DFT (r2SCAN) predicts that GaHfN (gallium hafnium nitride) (space group Pma2) (spin polarisation off) has a ρ of 9.98 g cm⁻³, a cohesive energy (E_coh) of 5.88 eV/atom and a density of states at the Fermi level of 0.275 per eV per atom.
r2SCAN+rVV10 gives the (110) surface plane of LiCuTe (lithium copper telluride) (space group F4̄3m) an ionization potential of 4.15 eV.